With RPBE//rev-vdW-DF2, we obtain for the reaction CHCCHCCH* → CHCCH* + CHC* on Mo(110) (remark: not checked against measurements) a reaction energy (each species adsorbed separately) of -0.30 eV.

Calculations on the bond scission step Si(CH$_3$)$_3$(OC(CH$_3$)(CHC(CH$_3$)(O)))(ad) → Si(CH$_3$)$_2$(OC(CH$_3$)(CHC(CH$_3$)(O)))(ad) + CH$_3$(ad) at the (0001) face of Ru with rev-vdW-DF2 (remark: not checked against measurements) yield a reaction energy (each species adsorbed separately) of -0.72 eV.